Computed values

A Pd-for-Ni substitution (PdNi) (4-fold site) in Sr2RhNi3Sb4 [C222] (substitution level 1/9) was studied in DFT-HSE06, where its DOS near E_F (about ±0.4 eV) equals 0.428 states/eV per atom. CoNi2Cu2Al5 [P4mm] was studied in PET-OMat-S (machine-learned potential), where its cell volume per atom equals 12 Å3/atom. Within DFT-r2SCAN, a (10-10) slab of Hf2AlB6 (~9 Å slab cut parallel to {11-20} of the hexagonal parent structure, with Ti occupying the outermost Hf sites) is found to have a DOS near E_F (about ±0.2 eV) of 0.416 states/eV per atom. A (10-10)-oriented surface of Sc2Co3Al [P63/mmc] (t_film = 4.3 Å) was studied in DFT-r2SCAN (remark: doubtful), where its vacuum work function equals 3.3 eV. Within DFT-PBEsol, a (101)-oriented surface of PtCu4 [I4/mmm] (t_film = 10.8 Å) is found to have a vacuum work function of 4.9 eV. A Rh-for-Si substitution (RhSi) in η-Fe5Si3 (x_Rh = 16.7%) was studied in rMS-RPBEl, where its DOS near E_F (about ±0.4 eV) equals 0.704 states/eV per atom, its degree of spin polarisation around E_F equals -44.62 %, its net spin magnetic moment per cell equals 21.48 μB and its maximum spin magnetic moment on a single atom equals 2.767 μB. Nb8Co [I4/mmm] was studied in DFT-r2SCAN, where its cell volume per atom equals 17 Å3/atom. Sr5N2SeS [Cm] was studied in DFT (LDA), where its ΔE_f equals -1.6 eV per atom. Within DFT-r2SCAN, a (100)-oriented surface of LaPt2Ge [Pnma] (t_film = 11.4 Å) is found to have a mean NN distance of 2.636 angstrom, a slab thickness between the outermost nuclei of 9.876 angstrom and a min. internuclear distance of 2.512 angstrom. Within DFT-r2SCAN, Ti2FeAl3 [P63/mmc] is found to have a DOS near E_F (about ±0.4 eV) of 0.757 states/eV per atom, a degree of spin polarisation around E_F of -0.49 % and a maximum spin magnetic moment on a single atom of 1.957 μB. Within MACE-MPA-0 (machine-learned potential), a neutral missing Pt atom (VPt) in Ca2PtGe2 [C2/m] (vs. pure elements, 30 atoms/cell) is found to have a formation energy E_f of 2.3 eV. Within r²SCAN+D3(BJ), SrMgAgSn2 [I-4m2] is found to have a cell volume per atom of 26 Å3/atom. The (001) surface of Sc4FeTe [C2/c] (7.6 Å film) was studied in PBEsol+DMFT, where its max. long-lived d moment (PM state) equals 0.151 μB, its largest instantaneous d-electron local moment equals 1.764 μB and its QP mass enhancement equals 1.034. A Na-for-Ba substitution (NaBa) in Ba3W2O9 [R-3c] (substitution level 1/6) was studied in WC (remark: doubtful: it includes the strain energy of another functional's geometry), where its substitutional energy equals 5.6 eV. Within PBEsol+DMFT, a Cr-for-Mn substitution (CrMn) in MnCo2Sn [Fm-3m] (substitution level 1/8) is found to have a max. long-lived d moment (PM state) of 3.524 μB and a largest instantaneous d-electron local moment of 3.680 μB. Ca8PN4 [F-43m] was studied in v2-sregTM (remark: doubtful: the average over energy may be far from the value at the Fermi level itself, and can even change the other way), where its DOS near E_F (about ±0.4 eV) equals 0.197 states/eV per atom.